{"compound": "zinc-blende GaAs", "space_group": "F4̄3m, #216", "system": "complex of a substitutional Si impurity at the As site and a Ga vacancy defect", "method": "HSE", "remark": "Si_As–v_Ga(0) can rearrange into a lower defect; Si_As–v_Ga can rearrange into a lower defect; v_Ga can rearrange into a lower defect", "association energy (Fermi level at the valence band maximum, energy cost of separating the pair) [eV]": 1.20, "association energy (neutral pair from neutral constituents, energy cost of separating the pair) [eV]": 1.20}
{"compound": "CoGe2", "space_group": "Cmce", "system": "(110) surface, ending in Ge over Co", "method": "r²SCAN", "tensile surface stress τ averaged over in-plane directions [N/m]": 0.9}
{"compound": "NbTeSe", "space_group": "R3m", "method": "r²SCAN+rVV10", "magnetization [T]": 0.13, "P(E_F) [%]": -66}
{"compound": "CsErCdTe₃", "space_group": "Cmcm, #63", "system": "Cd vacancy defect", "method": "r²SCAN+rVV10 with HSE06 band edges", "zero-phonon energy for electron capture at a centre of charge -1 [eV]": 1.43, "Franck–Condon relaxation energy on electron trapping by the -1 charge state [eV]": 0.55, "mean phonon energy of the q → q − 1 electron-capture transition with q = -1 [meV]": 11, "S (Huang–Rhys, lower bound) for e⁻ capture at q = -1": 51.2, "classical barrier for nonradiative electron capture in the -1 charge state [eV]": 0.36, "peak emission energy E_em for electron capture at charge -1 (if radiative) [eV]": 0.88}
{"compound": "TbAl₃Cl₁₂ (101̄2) surface", "space_group": "P3₁12, #151", "system": "top layer Cl, then 2 Cl, from the bulk band edges", "method": "r²SCAN+rVV10", "remark": "4f levels left out", "conduction band minimum below the vacuum level [eV]": 3.73}
{"compound": "Cu2HgSiSe4", "space_group": "Pmn21", "system": "neutral Se vacancy, site 2a at 0 0.65 0.41, Se-rich", "method": "r²SCAN", "remark": "ends as Hg on Se's site beside a vacancy of Hg", "formation energy before relaxation [eV]": 3.42, "ΔM_tot [μB]": 0.0}
{"compound": "Ca₂Zn₃Si (111) surface", "space_group": "Fmmm, #69", "system": "top layer ZnSi, then 2 Ca", "method": "r²SCAN", "surface energy σ [J/m²]": 0.89}
{"compound": "half-Heusler MgCuBi (111) surface", "system": "top layer half a layer of Mg, then Cu", "method": "r²SCAN", "work function [eV]": 3.19}